At the r2SCAN level, Mg2RhPt5 (Pbam) shows a field gradient's asymmetry (Mg) of 0.13.
At the r²SCAN with spin–orbit coupling level, Cs2EuCl4 (I4/mmm) shows a magnetic anisotropy constant of 0.19 MJ/m³ and a magnetic anisotropy energy of 0.31 meV per magnetic atom.
According to r2SCAN, Mg4In3 (I4/mmm) has an electrons outside the atoms per formula unit of 0.10.
At the r²SCAN with spin–orbit coupling level, TiFePd14 (P4/mmm) shows an orbital moments (spins along c, Fe) of 0.054 μB and an orbital moments (spins along a, Fe) of 0.063 μB.
According to r2SCAN, AuRu2O3F6 (Cm) has a field gradient Vzz (Au) of -6.55 ×10²¹ V/m², a field gradient's asymmetry (Au) of 0.31, a quadrupole coupling size (Au) of 86.7 MHz and a highest NQR line (Au) of 44.0 MHz.
According to r2SCAN, Hf4VN4 (I4/m) has an elastic constant (C16) of -4.3 GPa.
According to r²SCAN with HSE06 band edges, Cu(Y) in Y3CuO6 (P-1) (site 2i at 0.39 0.47 0.73, in equilibrium with the phases into which the crystal would decompose) (remark: further charges may be stable) has a formation energy with Fermi level in mid gap of 0.70 eV.
According to r2SCAN, the Mössbauer hyperfine parameters of 197Au in Ba12IrAu6 (R-3) has a quadrupole splitting (Au) of 1.58 mm/s, a field gradient Vzz (Au) of 13.6 ×10²¹ V/m² and a field gradient's asymmetry (Au) of 0.77.
According to r²SCAN+rVV10, NbP(001) [I41md]/GaN(110) [F-43m] has an interface dipole of 0.00 eV.
At the r2SCAN level, BaAgPdF6 (P1) shows a rms displacement at 298 K (Ag, a) of 0.226 Å, a rms displacement at 298 K (Ag, b) of 0.142 Å, a rms displacement at 298 K (Ag, c) of 0.146 Å, a rms displacement at 298 K (Ba, a) of 0.092 Å, a rms displacement at 298 K (Ba, b) of 0.112 Å and a rms displacement at 298 K (Ba, c) of 0.110 Å.
At the r2SCAN level, Al4CO4 (Cmc21) (remark: signs depend on the cell's orientation) shows an electrons' part of the Pockels coefficient (r51) of 0.29 pm/V, an electrons' part of the Pockels coefficient (r13) of 0.29 pm/V and an electrons' part of the Pockels coefficient (r42) of -0.03 pm/V.
At the r2SCAN level, Pb3Zn3WO6(PO4)2 (P321) shows a rms displacement at 298 K (P, c) of 0.079 Å, a rms displacement at 298 K (P, perpendicular to c) of 0.089 Å, a rms displacement at 298 K (O, c) of 0.106 Å and a rms displacement at 298 K (O, perpendicular to c) of 0.127 Å.
According to HSE06, the V(Ga)-Be(Ga) complex in zinc blende GaSb (remark: Be_Ga–v_Ga can rearrange into a lower defect) has a binding energy (positive if they attract) (Fermi level at the valence band's top) of -0.08 eV and a binding energy (positive if they attract) (between neutral defects) of -0.08 eV.
According to r²SCAN+rVV10, the 197Au Mössbauer spectrum of CaAuBi (P63mc) has a quadrupole splitting (Au) of 0.57 mm/s, a field gradient Vzz (Au) of 5.41 ×10²¹ V/m² and a field gradient's asymmetry (Au) of 0.00.
At the r²SCAN+rVV10 shifted to the HSE06 gap level, C11H12OS2 (P-1) shows a Abbe number of 5.3.
At the r2SCAN level, Pt2B (P63/mmc) shows a width of hyperbolic range of 0.00 eV.